Simulation summary

- ZB InP, Li-for-In substitution, charge state -2: r2SCAN (remark: such values missed their lab check, which had only other elements; one k-point can split like atoms by about 0.3 eV) initial-state P 2p binding-energy shift from the perfect crystal (mean over 4 atoms 2.4 Å from the defect's centre) -1.08 eV, initial-state In 3d binding-energy shift from the perfect crystal (mean over 11 atoms 4.1 Å from the defect's centre) -0.57 eV